Calculated properties

- SrCaPb in Pnma, Na_Ca, 25% Na: DFT-r2SCAN lattice constant a 8.527 angstrom, lattice parameter b 5.055 angstrom, lattice parameter c 9.879 angstrom, average nearest-neighbor distance at the 4-coordinate dopant site 3.272 angstrom, lattice volume change on a per-atom basis -0.666 %